With rev-vdW-DF2//r2SCAN+rVV10, we obtain for W(NtBu)2(NMe2)2 adsorbed on Si0.5Ge0.5(100)-(2×1), with one H on each dimer atom (molecularly adsorbed at 0.41 per nm²) (remark: not checked against measurements; one random arrangement of the alloy) an adsorption energy E_ads (negative = exothermic) of -0.63 eV.
Calculations on cyclic C(CH2CH3)CH2CH2CH2CH2CH adsorbed on the Mo(111) surface with rev-vdW-DF2 (remark: this method missed its lab check) yield an E_ads (negative if bound) of -1.47 eV and a formation energy referenced to gas-phase CH4 and H2 of 4.87 eV.
Calculations on SiH3OC(CH3)(CHC(CH3)(O))/Ru(10-11) with RPBE//rev-vdW-DF2 (remark: the same calculation in rev-vdW-DF2 missed its lab check; a lower, chelated state may have been missed; some starts fell apart, so it may be short-lived) yield an E_ads (negative if bound) of -0.16 eV and a formation energy (gas-phase reference states: CH4, H2O, SiH4, H2) of 6.04 eV.
Calculations on SiCl4 adsorbate on a hydroxylated In2O3(111) surface (bixbyite structure) with a bridging OH coverage of 3.4 per nm² (molecularly adsorbed at 0.56 per nm²) with r2SCAN+rVV10 (remark: not checked against measurements; partly dissociated, with a bond stretched by over 18%; at best metastable, as a reacted form is lower in r2SCAN+rVV10; a bond of the surface opens) yield an adsorption energy E_ads (negative = exothermic) of -1.51 eV.
With HSE06-D3//r2SCAN+rVV10, we obtain for Pt(MeCp)Me3 adsorbed on hydroxylated wurtzite ZnO(10-10), with 3.0 terminal OH, 3.0 bridging OH and 3.0 H2O per nm² (coverage 0.75 per nm², intact) (remark: not checked against measurements) an adsorption energy E_ads (negative = exothermic) of -0.73 eV.
Calculations on CH2CHCHCHCCH adsorbed on θ-CuAl2(001) with Al termination with rev-vdW-DF2 (remark: this method missed its lab check) yield an E_ads (negative if bound) of -3.17 eV and a formation energy referenced to gas-phase CH4 and H2 of 6.08 eV.
With r2SCAN+rVV10, we obtain for (benzene)(1,3-cyclohexadiene)ruthenium adsorbed on amorphous SiO2 with 4.1 OH per nm² (molecularly adsorbed at 0.69 per nm²) (remark: this method missed its lab check; one small patch, and a learned potential made the glass; the surface is metastable, as it has a lower form) an adsorption energy E_ads (negative = exothermic) of -1.07 eV.
With RPBE//rev-vdW-DF2, we obtain for CH2NH(ads) on CoAl(110) with Al/Co termination (remark: the same calculation in rev-vdW-DF2 missed its lab check) an E_ads (negative if bound) of -1.11 eV and an E_f [CH4(g)/NH3(g)/H2(g) reference] of 1.35 eV.